Compound & Theory & Remark & ETS − EIS, with the reactants adsorbed separately as the initial state [eV] \\
\hline
reaction MoCp2* + O* → Mo(cyclo[CCHCHCHCH])(Cp)* + OH* on Mo(321) & RPBE//rev-vdW-DF2 & the barrier may be far too high, as the path may not begin at the reactant's lowest pose & 1.81 \\